4-formula-unit SrTiO3 perovskite supercell with 1 La substituted for Sr and 1 Al for Ti, lowest arrangement found, (001) film clamped to the lattice of SrMoO3, space group P1, pseudocubic axes a ≤ b, single domain at 0 K and fixed strain by r²SCAN+rVV10 with PBEsol's Born charges and ε∞ (remark: this method missed its lab check; for one orientation of the dopants; the cell is polar, so this may be a frozen ferroelectric's response; r2SCAN+rVV10 missed a lab check of how strain shifts anatase's soft mode; omits the quantum motion that keeps real SrTiO3 non-polar) -> polarization induced by 1 MV/cm (normal to the film, in the softer sense) 4.17 μC/cm², energy density stored at 1 MV/cm (normal to the film, in the softer sense) 2.07 J/cm³
perovskite-type SrTiO3, (110) film clamped to the lattice of CaRuO3, space group Imm2, pseudocubic axes a ≤ b, single domain at 0 K and fixed strain by PBEsol (remark: the same calculation in r2SCAN+rVV10 missed its lab check; functionals disagree on whether it's polar; seems to include a switch that may be irreversible; the cell is polar, so this may be a frozen ferroelectric's response; r2SCAN+rVV10 missed a lab check of how strain shifts anatase's soft mode; omits the quantum motion that keeps real SrTiO3 non-polar) -> polarization induced by 1 MV/cm (normal to the film, in the softer sense) 35.48 μC/cm², energy density stored at 1 MV/cm (normal to the film, in the softer sense) 4.85 J/cm³
rutile TiO2 with 1 Ti replaced by Mg and 1 oxygen vacancy in a supercell of 8 formula units, lowest arrangement found, (110) film at -2% biaxial strain, space group Cm, the ideal rutile cell's axes a ≤ b, single domain at 0 K and fixed strain by LDA (remark: the same calculation in r2SCAN+rVV10 missed its lab check; for one orientation of the dopants; the cell is polar, so this may be a frozen ferroelectric's response; r2SCAN+rVV10 missed a lab check of how strain shifts anatase's soft mode; undoped rutile TiO2 comes out much too soft) -> polarization induced by 1 MV/cm (normal to the film, in the softer sense) 6.93 μC/cm², energy density stored at 1 MV/cm (normal to the film, in the softer sense) 3.66 J/cm³
Be-substituted rocksalt MgO (1 Be_Mg per 16-f.u. cell), (111) film clamped to the lattice of TiN, space group Cm, pseudocubic axes a ≤ b ≤ c, single domain at 0 K and fixed strain by PBEsol (remark: not checked against measurements; r2SCAN+rVV10 missed a lab check of how strain shifts anatase's soft mode; r2SCAN+rVV10 misses the rise in permittivity seen in real (Be,Mg)O films) -> polarization induced by 1 MV/cm (normal to the film, in the softer sense) 0.83 μC/cm², energy density stored at 1 MV/cm (normal to the film, in the softer sense) 0.42 J/cm³
Al/F co-substituted rutile TiO2 (1 Ti-site Al and 1 O-site F per 8 f.u.), lowest arrangement found, (110) film clamped to the lattice of MoO2, space group P1, the ideal rutile cell's axes a ≤ b, single domain at 0 K and fixed strain by LDA (remark: the same calculation in r2SCAN+rVV10 missed its lab check; the cell is polar, so this may be a frozen ferroelectric's response; r2SCAN+rVV10 missed a lab check of how strain shifts anatase's soft mode; undoped rutile TiO2 comes out much too soft) -> polarization induced by 1 MV/cm (normal to the film, in the softer sense) 3.96 μC/cm², energy density stored at 1 MV/cm (normal to the film, in the softer sense) 1.98 J/cm³
rutile TiO2, (111) film at -2% biaxial strain, space group Cm, the ideal rutile cell's axes a ≤ b, single domain at 0 K and fixed strain by PBEsol (remark: the same calculation in r2SCAN+rVV10 missed its lab check; functionals disagree on whether it's polar; seems to include a switch that may be irreversible; the cell is polar, so this may be a frozen ferroelectric's response; its symmetry isn't settled; r2SCAN+rVV10 missed a lab check of how strain shifts anatase's soft mode; undoped rutile TiO2 comes out much too soft) -> polarization induced by 1 MV/cm (normal to the film, in the softer sense) 38.99 μC/cm², energy density stored at 1 MV/cm (normal to the film, in the softer sense) 7.43 J/cm³
rutile TiO2 with 2 Ti replaced by Al and 1 oxygen vacancy in a supercell of 16 formula units, lowest arrangement found, (100) film at 0% biaxial strain, space group Cm, the ideal rutile cell's axes, single domain at 0 K and fixed strain by PBEsol (remark: the same calculation in r2SCAN+rVV10 missed its lab check; functionals give different space groups; r2SCAN+rVV10 missed a lab check of how strain shifts anatase's soft mode; undoped rutile TiO2 comes out much too soft) -> polarization induced by 1 MV/cm (normal to the film, in the softer sense) 9.63 μC/cm², energy density stored at 1 MV/cm (normal to the film, in the softer sense) 4.68 J/cm³
rutile TiO2 with 2 Ti replaced by Ga and 1 oxygen vacancy in a supercell of 8 formula units, lowest arrangement found, (101) film clamped to the lattice of RuO2, space group P1, the ideal rutile cell's axes, single domain at 0 K and fixed strain by LDA (remark: the same calculation in r2SCAN+rVV10 missed its lab check; for one orientation of the dopants; r2SCAN+rVV10 missed a lab check of how strain shifts anatase's soft mode; undoped rutile TiO2 comes out much too soft) -> polarization induced by 1 MV/cm (normal to the film, in the softer sense) 6.89 μC/cm², energy density stored at 1 MV/cm (normal to the film, in the softer sense) 3.45 J/cm³
rock-salt MgO with 1 Be for Mg in 16 formula units, (001) film at -1% biaxial strain, space group Cm, pseudocubic axes a ≤ b, single domain at 0 K and fixed strain by LDA (remark: not checked against measurements; r2SCAN+rVV10 missed a lab check of how strain shifts anatase's soft mode; r2SCAN+rVV10 misses the rise in permittivity seen in real (Be,Mg)O films) -> polarization induced by 1 MV/cm (normal to the film, in the softer sense) 0.87 μC/cm², energy density stored at 1 MV/cm (normal to the film, in the softer sense) 0.44 J/cm³
perovskite SrTiO3, (001) film clamped to the lattice of LaNiO3, space group I4cm, pseudocubic axes a ≤ b, single domain at 0 K and fixed strain by LDA (remark: the same calculation in r2SCAN+rVV10 missed its lab check; seems to include a switch that may be irreversible; the cell is polar, so this may be a frozen ferroelectric's response; r2SCAN+rVV10 missed a lab check of how strain shifts anatase's soft mode; omits the quantum motion that keeps real SrTiO3 non-polar) -> polarization induced by 1 MV/cm (normal to the film, in the softer sense) 47.27 μC/cm², energy density stored at 1 MV/cm (normal to the film, in the softer sense) 2.35 J/cm³
perovskite SrTiO3 with 1 Sr replaced by Ba in a supercell of 4 formula units, (001) film at -3% biaxial strain, space group Cmm2, pseudocubic axes a ≤ b, single domain at 0 K and fixed strain by r²SCAN+rVV10 with PBEsol's Born charges and ε∞ (remark: this method missed its lab check; for one orientation of the dopants; the cell is polar, so this may be a frozen ferroelectric's response; r2SCAN+rVV10 missed a lab check of how strain shifts anatase's soft mode; omits the quantum motion that keeps real SrTiO3 non-polar) -> polarization induced by 1 MV/cm (normal to the film, in the softer sense) 2.99 μC/cm², energy density stored at 1 MV/cm (normal to the film, in the softer sense) 1.52 J/cm³
perovskite SrTiO3, (110) film at -3% biaxial strain, space group Imm2, pseudocubic axes a ≤ b, single domain at 0 K and fixed strain by r²SCAN+rVV10 with PBEsol's Born charges and ε∞ (remark: this method missed its lab check; functionals disagree on whether it's polar; seems to include a switch that may be irreversible; the cell is polar, so this may be a frozen ferroelectric's response; r2SCAN+rVV10 missed a lab check of how strain shifts anatase's soft mode; omits the quantum motion that keeps real SrTiO3 non-polar) -> polarization induced by 1 MV/cm (normal to the film, in the softer sense) 30.58 μC/cm², energy density stored at 1 MV/cm (normal to the film, in the softer sense) 5.49 J/cm³
perovskite SrTiO3 with 3 Sr replaced by Ba in a supercell of 4 formula units, lowest arrangement found, (111) film at 0% biaxial strain, space group Pm, pseudocubic axes a ≤ b ≤ c, single domain at 0 K and fixed strain by PBEsol (remark: the same calculation in r2SCAN+rVV10 missed its lab check; for one orientation of the dopants; seems to include a switch that may be irreversible; the cell is polar, so this may be a frozen ferroelectric's response; r2SCAN+rVV10 missed a lab check of how strain shifts anatase's soft mode; omits the quantum motion that keeps real SrTiO3 non-polar) -> polarization induced by 1 MV/cm (normal to the film, in the softer sense) 24.96 μC/cm², energy density stored at 1 MV/cm (normal to the film, in the softer sense) 4.13 J/cm³
perovskite SrTiO3, (001) film clamped to the lattice of SrVO3, space group I4cm, pseudocubic axes a ≤ b, single domain at 0 K and fixed strain by LDA (remark: the same calculation in r2SCAN+rVV10 missed its lab check; seems to include a switch that may be irreversible; the cell is polar, so this may be a frozen ferroelectric's response; r2SCAN+rVV10 missed a lab check of how strain shifts anatase's soft mode; omits the quantum motion that keeps real SrTiO3 non-polar) -> polarization induced by 1 MV/cm (normal to the film, in the softer sense) 41.89 μC/cm², energy density stored at 1 MV/cm (normal to the film, in the softer sense) 2.93 J/cm³
perovskite-type BaTiO3, (111) film at 0% biaxial strain, space group R3m, pseudocubic axes a ≤ b ≤ c, single domain at 0 K and fixed strain by LDA (remark: the same calculation in r2SCAN+rVV10 missed its lab check; functionals give different space groups; seems to include a switch that may be irreversible; the cell is polar, so this may be a frozen ferroelectric's response; r2SCAN+rVV10 missed a lab check of how strain shifts anatase's soft mode) -> polarization induced by 1 MV/cm (normal to the film, in the softer sense) 24.11 μC/cm², energy density stored at 1 MV/cm (normal to the film, in the softer sense) 2.73 J/cm³
rutile TiO2 with 1 Hf for Ti in 8 formula units, (101) film clamped to the lattice of MoO2, space group P1, the ideal rutile cell's axes, single domain at 0 K and fixed strain by r²SCAN+rVV10 with PBEsol's Born charges and ε∞ (remark: this method missed its lab check; for one orientation of the dopants; the cell is polar, so this may be a frozen ferroelectric's response; r2SCAN+rVV10 missed a lab check of how strain shifts anatase's soft mode; undoped rutile TiO2 comes out much too soft) -> polarization induced by 1 MV/cm (normal to the film, in the softer sense) 14.75 μC/cm², energy density stored at 1 MV/cm (normal to the film, in the softer sense) 6.19 J/cm³
perovskite-type SrTiO3, (111) film clamped to the lattice of SrMoO3, space group P1, pseudocubic axes a ≤ b ≤ c, single domain at 0 K and fixed strain by LDA (remark: the same calculation in r2SCAN+rVV10 missed its lab check; functionals give different space groups; seems to include a switch that may be irreversible; the cell is polar, so this may be a frozen ferroelectric's response; r2SCAN+rVV10 missed a lab check of how strain shifts anatase's soft mode; omits the quantum motion that keeps real SrTiO3 non-polar) -> polarization induced by 1 MV/cm (normal to the film, in the softer sense) 32.54 μC/cm², energy density stored at 1 MV/cm (normal to the film, in the softer sense) 5.89 J/cm³
perovskite SrTiO3 with 1 Ti replaced by Hf in a supercell of 4 formula units, (001) film at -1% biaxial strain, space group P1, pseudocubic axes a ≤ b, single domain at 0 K and fixed strain by PBEsol (remark: the same calculation in r2SCAN+rVV10 missed its lab check; functionals give different space groups; for one orientation of the dopants; the cell is polar, so this may be a frozen ferroelectric's response; r2SCAN+rVV10 missed a lab check of how strain shifts anatase's soft mode; omits the quantum motion that keeps real SrTiO3 non-polar) -> polarization induced by 1 MV/cm (normal to the film, in the softer sense) 4.14 μC/cm², energy density stored at 1 MV/cm (normal to the film, in the softer sense) 2.12 J/cm³
rutile TiO2 with 2 Ti replaced by Sc and 1 oxygen vacancy in a supercell of 8 formula units, lowest arrangement found, (101) film clamped to the lattice of SnO2, space group P1, the ideal rutile cell's axes, single domain at 0 K and fixed strain by LDA (remark: the same calculation in r2SCAN+rVV10 missed its lab check; r2SCAN+rVV10 missed a lab check of how strain shifts anatase's soft mode; undoped rutile TiO2 comes out much too soft) -> polarization induced by 1 MV/cm (normal to the film, in the softer sense) 3.27 μC/cm², energy density stored at 1 MV/cm (normal to the film, in the softer sense) 1.62 J/cm³
4-formula-unit SrTiO3 perovskite supercell with 1 La substituted for Sr and 1 Al for Ti, lowest arrangement found, (110) film at +2% biaxial strain, space group P1, pseudocubic axes a ≤ b, single domain at 0 K and fixed strain by LDA (remark: the same calculation in r2SCAN+rVV10 missed its lab check; functionals disagree on how polar it is; for one orientation of the dopants; the cell is polar, so this may be a frozen ferroelectric's response; r2SCAN+rVV10 missed a lab check of how strain shifts anatase's soft mode; omits the quantum motion that keeps real SrTiO3 non-polar) -> polarization induced by 1 MV/cm (normal to the film, in the softer sense) 12.29 μC/cm², energy density stored at 1 MV/cm (normal to the film, in the softer sense) 4.47 J/cm³
rutile TiO2 with 2 Ti replaced by Al and 1 oxygen vacancy in a supercell of 16 formula units, lowest arrangement found, (101) film strained 50% of the way to the lattice of MoO2, space group P1, the ideal rutile cell's axes, single domain at 0 K and fixed strain by r²SCAN+rVV10 with PBEsol's Born charges and ε∞ (remark: this method missed its lab check; the rutile cell can't hold a distortion that may lower it; for one orientation of the dopants; seems to include a switch that may be irreversible; the cell is polar, so this may be a frozen ferroelectric's response; r2SCAN+rVV10 missed a lab check of how strain shifts anatase's soft mode; undoped rutile TiO2 comes out much too soft) -> polarization induced by 1 MV/cm (normal to the film, in the softer sense) 26.69 μC/cm², energy density stored at 1 MV/cm (normal to the film, in the softer sense) 6.33 J/cm³
perovskite SrTiO3 with 1 Sr replaced by Ba in a supercell of 4 formula units, (001) film clamped to the lattice of LaNiO3, space group Cmm2, pseudocubic axes a ≤ b, single domain at 0 K and fixed strain by PBEsol (remark: the same calculation in r2SCAN+rVV10 missed its lab check; for one orientation of the dopants; the cell is polar, so this may be a frozen ferroelectric's response; r2SCAN+rVV10 missed a lab check of how strain shifts anatase's soft mode; omits the quantum motion that keeps real SrTiO3 non-polar) -> polarization induced by 1 MV/cm (normal to the film, in the softer sense) 3.06 μC/cm², energy density stored at 1 MV/cm (normal to the film, in the softer sense) 1.55 J/cm³
rutile TiO2 with 2 Ti replaced by La and 1 oxygen vacancy in a supercell of 8 formula units, lowest arrangement found, (001) film at -2% biaxial strain, space group P1, the ideal rutile cell's axes a ≤ b, single domain at 0 K and fixed strain by PBEsol (remark: the same calculation in r2SCAN+rVV10 missed its lab check; the rutile cell is partly reconstructed; r2SCAN+rVV10 missed a lab check of how strain shifts anatase's soft mode; undoped rutile TiO2 comes out much too soft) -> polarization induced by 1 MV/cm (normal to the film, in the softer sense) 2.34 μC/cm², energy density stored at 1 MV/cm (normal to the film, in the softer sense) 1.17 J/cm³
rutile TiO2 with 2 Ti replaced by Al and 1 oxygen vacancy in a supercell of 8 formula units, lowest arrangement found, (101) film clamped to the lattice of MoO2, space group P1, the ideal rutile cell's axes, single domain at 0 K and fixed strain by LDA (remark: the same calculation in r2SCAN+rVV10 missed its lab check; the cell is polar, so this may be a frozen ferroelectric's response; r2SCAN+rVV10 missed a lab check of how strain shifts anatase's soft mode; undoped rutile TiO2 comes out much too soft) -> polarization induced by 1 MV/cm (normal to the film, in the softer sense) 5.73 μC/cm², energy density stored at 1 MV/cm (normal to the film, in the softer sense) 2.82 J/cm³
rutile TiO2 with 2 Ti replaced by Ga and 1 oxygen vacancy in a supercell of 8 formula units, lowest arrangement found, (110) film at -2% biaxial strain, space group Cm, the ideal rutile cell's axes a ≤ b, single domain at 0 K and fixed strain by LDA (remark: the same calculation in r2SCAN+rVV10 missed its lab check; for one orientation of the dopants; the cell is polar, so this may be a frozen ferroelectric's response; r2SCAN+rVV10 missed a lab check of how strain shifts anatase's soft mode; undoped rutile TiO2 comes out much too soft) -> polarization induced by 1 MV/cm (normal to the film, in the softer sense) 10.10 μC/cm², energy density stored at 1 MV/cm (normal to the film, in the softer sense) 4.83 J/cm³
rutile TiO2 with 1 Hf for Ti in 8 formula units, (110) film clamped to the lattice of RuO2, space group Cm, the ideal rutile cell's axes a ≤ b, single domain at 0 K and fixed strain by r²SCAN+rVV10 with PBEsol's Born charges and ε∞ (remark: this method missed its lab check; functionals disagree on how polar it is; for one orientation of the dopants; seems to include a switch that may be irreversible; the cell is polar, so this may be a frozen ferroelectric's response; its symmetry isn't settled; r2SCAN+rVV10 missed a lab check of how strain shifts anatase's soft mode; undoped rutile TiO2 comes out much too soft) -> polarization induced by 1 MV/cm (normal to the film, in the softer sense) 31.59 μC/cm², energy density stored at 1 MV/cm (normal to the film, in the softer sense) 7.65 J/cm³
rutile TiO2 with 2 Ti replaced by Y and 1 oxygen vacancy in a supercell of 8 formula units, lowest arrangement found, (101) film clamped to the lattice of RuO2, space group P1, the ideal rutile cell's axes, single domain at 0 K and fixed strain by r²SCAN+rVV10 with PBEsol's Born charges and ε∞ (remark: this method missed its lab check; the rutile cell is partly reconstructed; the cell is polar, so this may be a frozen ferroelectric's response; r2SCAN+rVV10 missed a lab check of how strain shifts anatase's soft mode; undoped rutile TiO2 comes out much too soft) -> polarization induced by 1 MV/cm (normal to the film, in the softer sense) 3.97 μC/cm², energy density stored at 1 MV/cm (normal to the film, in the softer sense) 1.98 J/cm³
perovskite-type SrTiO3, (111) film clamped to the lattice of SrNbO3, space group Cc, pseudocubic axes a ≤ b ≤ c, single domain at 0 K and fixed strain by LDA (remark: the same calculation in r2SCAN+rVV10 missed its lab check; seems to include a switch that may be irreversible; the cell is polar, so this may be a frozen ferroelectric's response; r2SCAN+rVV10 missed a lab check of how strain shifts anatase's soft mode; omits the quantum motion that keeps real SrTiO3 non-polar) -> polarization induced by 1 MV/cm (normal to the film, in the softer sense) 20.63 μC/cm², energy density stored at 1 MV/cm (normal to the film, in the softer sense) 2.85 J/cm³
rutile TiO2 with 1 Al for Ti and 1 Ta for Ti in 8 formula units, lowest arrangement found, (110) film clamped to the lattice of RuO2, space group Cm, the ideal rutile cell's axes a ≤ b, single domain at 0 K and fixed strain by LDA (remark: the same calculation in r2SCAN+rVV10 missed its lab check; for one orientation of the dopants; seems to include a switch that may be irreversible; the cell is polar, so this may be a frozen ferroelectric's response; r2SCAN+rVV10 missed a lab check of how strain shifts anatase's soft mode; undoped rutile TiO2 comes out much too soft) -> polarization induced by 1 MV/cm (normal to the film, in the softer sense) 23.31 μC/cm², energy density stored at 1 MV/cm (normal to the film, in the softer sense) 9.91 J/cm³
rutile TiO2 with 2 Al for Ti and 1 O vacancy in 8 formula units, lowest arrangement found, (110) film clamped to the lattice of IrO2, space group Cm, the ideal rutile cell's axes a ≤ b, single domain at 0 K and fixed strain by r²SCAN+rVV10 with PBEsol's Born charges and ε∞ (remark: this method missed its lab check; the cell is polar, so this may be a frozen ferroelectric's response; r2SCAN+rVV10 missed a lab check of how strain shifts anatase's soft mode; undoped rutile TiO2 comes out much too soft) -> polarization induced by 1 MV/cm (normal to the film, in the softer sense) 2.82 μC/cm², energy density stored at 1 MV/cm (normal to the film, in the softer sense) 1.42 J/cm³
perovskite SrTiO3 with 1 La for Sr and 1 Al for Ti in 4 formula units, lowest arrangement found, (001) film clamped to the lattice of SrVO3, space group P2, pseudocubic axes a ≤ b, single domain at 0 K and fixed strain by LDA (remark: the same calculation in r2SCAN+rVV10 missed its lab check; for one orientation of the dopants; r2SCAN+rVV10 missed a lab check of how strain shifts anatase's soft mode; omits the quantum motion that keeps real SrTiO3 non-polar) -> polarization induced by 1 MV/cm (normal to the film, in the softer sense) 5.22 μC/cm², energy density stored at 1 MV/cm (normal to the film, in the softer sense) 2.58 J/cm³
rutile cell of 8 TiO2 formula units in which tin replaces 1 of the titanium atoms, (101) film clamped to the lattice of MoO2, space group P1, the ideal rutile cell's axes, single domain at 0 K and fixed strain by LDA (remark: the same calculation in r2SCAN+rVV10 missed its lab check; for one orientation of the dopants; the cell is polar, so this may be a frozen ferroelectric's response; r2SCAN+rVV10 missed a lab check of how strain shifts anatase's soft mode; undoped rutile TiO2 comes out much too soft) -> polarization induced by 1 MV/cm (normal to the film, in the softer sense) 12.71 μC/cm², energy density stored at 1 MV/cm (normal to the film, in the softer sense) 5.15 J/cm³